| compound | system | theory | minimum nonbonded Si(ads)···O(surf) distance [Å] |
|---|---|---|---|
| trisilylamine adsorbed on α-quartz SiO2(0001) with 9.7 geminal silanols per nm² | coverage 0.70 per nm², intact | r2SCAN+rVV10 | 3.21 |